Calculated properties

wurtzite AlN, Hf-for-Al substitution, charge -1, spin 1, about Cs symmetry, nucleus: Al with 4 N at 1.84 to 1.91 Å, 5.25 Å from the atom with the most spin
functional: DD-PBE0 on HSE06 geometries
remark: the ground state is unsure
quadrupole coupling eQVzz/h of ²⁷Al: -3.28 MHz
net spin on the atom (in its Voronoi cell): 0.020 electrons